DFT results

[r2SCAN+rVV10] GeTaSe4 (C2/m, monoclinic): formation enthalpy = -0.52 eV atom⁻¹
[r2SCAN] LuIrBe4 (F-43m, cubic): formation enthalpy = -0.52 eV atom⁻¹
[r2SCAN+rVV10] AgGa2As (C2, monoclinic): formation enthalpy = -0.19 eV atom⁻¹
[r2SCAN] Zr3CoZn (Cmcm): formation enthalpy = -0.13 eV atom⁻¹